1. (111) slab in vacuum with 5 cation layers cleaved from bulk cubic HfO2 (space group P-43m), in-plane lattice relaxed, with areas as cut, bare, held to its symmetry: r2SCAN+rVV10 (remark: not checked against measurements; keeps its phase only while its symmetry is held) avg. bond length (cation layer no. 1 from the higher-vacuum-level surface) 2.152 angstrom, avg. bond length (cation layer no. 2 from the higher-vacuum-level surface) 2.145 angstrom, avg. bond length (cation layer no. 3 from the higher-vacuum-level surface) 2.147 angstrom, avg. bond length (cation layer no. 4 from the higher-vacuum-level surface) 2.144 angstrom, avg. bond length (cation layer no. 5 from the higher-vacuum-level surface) 2.160 angstrom